When CrV2WN4 in P-6m2 (+1.5% uniaxial strain along [0001]) is calculated with optB88-vdW, the theoretical band-gap energy is 0.00 eV.
We ran DFT (LDA) on Sc2Rh4ZnPb in R-3m and found that its theoretical band-gap energy is 0.00 eV.
When SrYAgSe3 in Cmcm (+1.5% biaxial strain in the (100) plane, other dimensions held) is calculated with DFT-HSE06, the theoretical band-gap energy is 2.25 eV.
When CoRuCuAl2 in P4mm (+5.4% shear strain between [001] and [100]) is calculated with HSE03, the theoretical band-gap energy is 0.00 eV.
We ran DFT-HSE06 on Rb2LaInO4 in P2/m and found that its theoretical band-gap energy is 3.36 eV.
We ran DFT-r2SCAN on Sr2AlBiO6 in I4/m and found that its theoretical band-gap energy is 1.30 eV.
We ran DFT-HSE06 on CaPb2O5 in C2/c and found that its theoretical band-gap energy is 1.65 eV.
When VPtSe3Te in Cm (+3% biaxial strain in the (100) plane, other dimensions held) is calculated with HSE06+D3(BJ), the theoretical band-gap energy is 0.00 eV.
When InSbSeTe2 in R3m (at 8 GPa) is calculated with LDA (VWN), the theoretical band-gap energy is 0.00 eV.
We ran r²SCAN0 on BaLa2O4 in Cmcm and found that its theoretical band-gap energy is 5.04 eV.
When HfPt2Se5Te in P3m1 (+1.5% biaxial strain in the (0001) plane, other dimensions held) is calculated with DFT-HSE06, the theoretical band-gap energy is 0.26 eV.
When B1 cadmium(II) telluride (+1.6% uniaxial strain along [001]) is calculated with DFT-HSE06, the theoretical band-gap energy is 0.00 eV. Measurements on unstrained CdTe (phase not stated) find a band gap of 1.5 eV (unstressed).
When LaNd2SnO in P4/mmm is calculated with DFT-r2SCAN, the theoretical band-gap energy is 0.00 eV.
When MgHfSi2O7 in C2 is calculated with DFT-HSE06, the theoretical band-gap energy is 6.76 eV.
We ran mBEEF on Sr3ZnS4 in P4/mmm and found that its theoretical band-gap energy is 1.89 eV.
When CeSeF in P6_3/mmc is calculated with DFT-r2SCAN, the theoretical band-gap energy is 0.00 eV.